Calculated properties

Compound	Case	Method	Remark	Band position (harmonic approximation) [cm⁻¹]
α-cristobalite SiO2(101) slab bearing 4.9 single silanols (≡Si-OH) per square nanometer of surface	band of the symmetric Hf-O stretch of O bonded to C and Hf (one mode per cell) at the reacting site after the step O-Hf(OMe)3* → O-HfH(OMe)2* + H2C=O (earlier: Hf(OMe)4 monomer binds at O-H and loses OMe as MeOH), 1.6 nm² cell	r2SCAN+rVV10	such values missed their lab check in r2SCAN+rVV10; the product may have lower forms; less sure, as it couples to atoms that were held	494